Computed values

Zn2CrN3 (No. 36) by DFT-r2SCAN -> maximum ρλ over the transport axes 231 ×10⁻¹⁶ Ω m², transport spin polarization Pt 100 %
SrAu5Ga (I-4m2) by DFT-r2SCAN -> maximum ρλ over the transport axes 21.3 ×10⁻¹⁶ Ω m²
La3CuAl3Ge2 (No. 189) by DFT-r2SCAN -> maximum ρλ over the transport axes 33.7 ×10⁻¹⁶ Ω m²
BaMg9Ag2 (I41/amd) by DFT-r2SCAN -> maximum ρλ over the transport axes 38.2 ×10⁻¹⁶ Ω m²
Rh3PdGa2 (No. 26) by DFT-r2SCAN -> maximum ρλ over the transport axes 27.3 ×10⁻¹⁶ Ω m²
Sc8Fe2In (No. 44) by DFT-r2SCAN -> maximum ρλ over the transport axes 97.7 ×10⁻¹⁶ Ω m²
Mg2Cu6P5 (I4/mmm) by DFT-r2SCAN -> maximum ρλ over the transport axes 32.0 ×10⁻¹⁶ Ω m²
Nb2FeIn (No. 123) by DFT-r2SCAN -> maximum ρλ over the transport axes 27.2 ×10⁻¹⁶ Ω m²
Ca11Zn4In9 (Cmmm) by DFT-r2SCAN -> maximum ρλ over the transport axes 65.0 ×10⁻¹⁶ Ω m²
K2AgCuCl6 (No. 12) by r2SCAN+U+rVV10 -> maximum ρλ over the transport axes 194 ×10⁻¹⁶ Ω m²
TiWP (No. 189) by DFT-r2SCAN -> maximum ρλ over the transport axes 39.3 ×10⁻¹⁶ Ω m²
Sr2RhPtZn (No. 44) by DFT-r2SCAN -> maximum ρλ over the transport axes 28.3 ×10⁻¹⁶ Ω m²
Pt5Ga (No. 65) by DFT-r2SCAN -> maximum ρλ over the transport axes 13.7 ×10⁻¹⁶ Ω m²
Ti4MoGa3 (No. 139) by DFT-r2SCAN -> maximum ρλ over the transport axes 25.9 ×10⁻¹⁶ Ω m²
RhInGe (No. 189) by DFT-r2SCAN -> maximum ρλ over the transport axes 20.0 ×10⁻¹⁶ Ω m²
Sc3Ga3Al2 (No. 63) by DFT-r2SCAN -> maximum ρλ over the transport axes 24.0 ×10⁻¹⁶ Ω m²